Computed values

a-SiO2 (4.1 OH/nm²), tricarbonyl(trimethylenemethane)ruthenium adsorbed, 1.45 nm² cell; HSE06-D3(BJ)//r2SCAN+rVV10 (remark: not checked against measurements; one patch of a glass that a learned potential made; the reference surface relaxed to a lower form; the slab has a lower form); molecular adsorption energy (negative if bound) -0.93 eV